DFT results

| compound | symmetry | system | method | remark | surface energy [J/m²] |
|---|---|---|---|---|---|
| CaMgIn | Pnma | (001) surface plane, film thickness 17.5 Å | MACE-MPA-0 (machine-learned potential) | - | 0.70 |
| Cu₃Si (tricopper silicide) | Pm3̄m | (111) surface plane, film thickness 6.2 Å | HSE06 | doubtful: it includes the strain energy of another functional's geometry | 1.01 |
| MgIr₂Sn₂ | P3̄m1 | (0001) surface plane, film thickness 10.8 Å | PBEsol | - | 0.93 |
| PbO₂ (plumbic oxide) | C2/m | (001) surface plane, film thickness 8.4 Å | PBEsol | - | 0.75 |
| Tl₂MnSnTe₄ | I4̄2m | (100) surface plane, film thickness 12.6 Å | r2SCAN | not the ground state | 0.18 |
| HfPdNi | I4mm | (110) surface plane, film thickness 6.9 Å | PET-OMat-S (machine-learned potential) | - | 1.53 |
| perovskite calcium metastannate | - | (100) surface plane, film thickness 11.4 Å | N12 | doubtful: it includes the strain energy of another functional's geometry | 1.26 |
| RbAuS2 | P4/mbm | (101) surface, 14.5 Å film | PET-OMat-S (machine-learned potential) | - | 0.54 |
| CaPtAuAl₂ | P4/nmm | (100) surface plane, film thickness 8.6 Å | HISS+SOC | doubtful: it includes the strain energy of another functional's geometry | 1.14 |
| TiCoNiZn | F4̄3m | (110) surface plane, film thickness 8.1 Å | LDA | doubtful: it includes the strain energy of another functional's geometry | 2.23 |
| TaAu₅ | P4/mmm | (110) surface plane, film thickness 8.2 Å | r2SCAN | - | 1.37 |
| SrZnF4 | I41/a | (001) surface, 5.8 Å film | MACE-MPA-0 (machine-learned potential) | - | 0.43 |
| SrAs₂O₆ | P6₃/mcm | (101̄1) surface plane, film thickness 5.9 Å | HSE06 | - | 0.76 |
| Mg2CdZnO4 | Cm | (010) surface, 8.3 Å film | LDA | doubtful: it includes the strain energy of another functional's geometry | 1.39 |
| MgTlO₆I | P312 | (112̄0) surface plane, film thickness 5.2 Å | r2SCAN | - | 1.11 |
| SrY₄In₅ | P4/mmm | (110) surface plane, film thickness 8.0 Å | WC | doubtful: it includes the strain energy of another functional's geometry | 0.97 |
| Na₂CdSiSe₄ | I4̄2m | (001) surface plane, film thickness 9.9 Å | HSE06 | - | 0.71 |
| Rb₃RhH₆ | Fm3̄m | (110) surface plane, film thickness 9.1 Å | PBEsol | - | 0.38 |
| SrTiF₆ (strontium fluorotitanate) | R3̄m | (112̄0) surface plane, film thickness 3.6 Å | HSE06 | - | 0.17 |
| Ca₂RhGeSn | C2/m | (010) surface plane, film thickness 8.8 Å | r2SCAN+D3(BJ) | doubtful: it includes the strain energy of another functional's geometry | 1.24 |
| HfMoSi | P6̄2m | (101̄0) surface plane, film thickness 12.1 Å | PBEsol | - | 2.59 |
| Ta6Mo5Co | Immm | (001) surface, 20.2 Å film | r2SCAN | - | 3.03 |
| Ni₂SeTe₂ | P1̄ | (001) surface plane, film thickness 14.9 Å | r2SCAN | - | 0.20 |
| RbCrI₃ | C2/m | (100) surface plane, film thickness 6.8 Å | PBEsol | - | 0.08 |